{"compound": "bixbyite diindium trioxide", "system": "defect pair of Al at the In position and Zr at the In position, +1 charge state, at the In site coordinated by 6 O (2.18 Å) and the one coordinated by 6 O (2.13–2.23 Å)", "method": "DFT (r2SCAN)", "remark": "such values missed their lab check, which had only other elements", "In 3d binding energy shift relative to defect-free bulk in the initial-state approximation (single atom 2.7 Å from the defect centre) [eV]": 0.41, "In 3d binding energy shift relative to defect-free bulk in the initial-state approximation (single atom 3.8 Å from the defect centre) [eV]": 0.29, "In 3d binding energy shift relative to defect-free bulk in the initial-state approximation (single atom 3.9 Å from the defect centre) [eV]": 0.47, "In 3d binding energy shift relative to defect-free bulk in the initial-state approximation (single atom 4.4 Å from the defect centre) [eV]": 0.24, "In 3d binding energy shift relative to defect-free bulk in the initial-state approximation (single atom 4.6 Å from the defect centre) [eV]": 0.24, "In 3d binding energy shift relative to defect-free bulk in the initial-state approximation (single atom 5.3 Å from the defect centre) [eV]": 0.42}